corundum-type V2O3 in R-3c, (10-11) surface, 4.0 Å film; HSE06; maximum spin magnetic moment on a single atom: 1.748 Bohr magnetons
Al1 In2 Zr3 in P4/mmm; HSE06 (remark: doubtful: it includes the strain energy of another functional's geometry); ΔEf: -0.4 eV atom⁻¹